First-principles data

tetragonal Y₃Ge₂ in P4/mbm, (101) facet, 7.3 Å thick; PET-OMat-S (machine-learned potential); γ_surf 1.2 J/m²
tetragonal YAgTe₂ in P4̄2₁m; BEEF-vdW; G_Hill 19.60 GPa; Hill Young's modulus EH 50.45 GPa; second-order elastic constant C11 57.98 GPa; second-order elastic constant C12 27.69 GPa; second-order elastic constant C13 32.12 GPa; second-order elastic constant C33 54.73 GPa
cubic ScRhPtZn in F4̄3m; OFR2; density of electronic states g(E) within roughly 0.4 eV on either side of the Fermi level 0.437 states/eV per atom
monoclinic CuHg₂InSe₄ in Cm; MACE-MPA-0 (machine-learned potential); lowest Γ-point phonon frequency excluding acoustic modes (imaginary reported as negative) 19.65 1/cm
orthorhombic WMo in Amm2, (010) facet, 4.4 Å thick; HSE06 (remark: doubtful); density of electronic states g(E) within roughly 0.2 eV on either side of the Fermi level 0.629 states/eV per atom
Hf₂PtS₃Se₃, two-dimensional crystal; HISS; conduction band minimum below the vacuum level 4.5 eV
rhombohedral K₄CdBi₂ in R3̄m, (112̄0) facet, 9.1 Å thick; PBEsol; conduction band minimum below the vacuum level 2.9 eV
tetragonal La₂SbO₂ in I4/mmm, (100) facet, 8.0 Å thick; r2SCAN; γ_surf 0.9 J/m²
rhombohedral LaYSbTe in R3m, neutral V_Y, vs. pure elements, 28 atoms/cell; r2SCAN; formation enthalpy 2.3 eV
ScAu in Pm-3m, (110) surface, 14.2 Å film; PBEsol; γ_surf 1.3 J/m²
Zr2RuPd in P4/mmm; PBEsol; bulk modulus B0 174 GPa
orthorhombic Pt₅NiGe₃ in Amm2, (010) facet, 5.8 Å thick; r2SCAN+rVV10; density of electronic states g(E) within roughly 0.2 eV on either side of the Fermi level 0.510 states/eV per atom